DFT results

compound  system  theory  remark  isotropic part of the ¹¹⁵In hyperfine tensor [MHz]  principal hyperfine parameter A<sub>ii</sub> of ¹¹⁵In (smallest in magnitude) [MHz]  second-strongest principal hyperfine coupling to the indium-115 nucleus [MHz]  principal hyperfine parameter A<sub>ii</sub> of ¹¹⁵In (largest in magnitude) [MHz]
low-density amorphous InGaZnO<sub>4</sub> (5.24 g/cm³)  In atom (neighbours O at 2.03, 2.12, 2.17 and 2.32 Å; nearest metal Zn at 2.96 Å; 1.89 Å from the defect) with the most spin in its sphere at an O vacancy (charge +1; the missing O was bonded to 1 In and 3 Zn; nearest metals In at 1.9 Å, Zn at 2.3 Å, Zn at 2.3 Å, Zn at 2.5 Å and Ga at 3.8 Å)  HSE06 on r2SCAN geometries  not checked against measurements; a learned potential made the glass; this method's Ga and In couplings were 30 to 70% too small in two measured radicals; the isotropic part lacks core polarization; this form is never the stable one in HSE06  3405  3325  3331  3559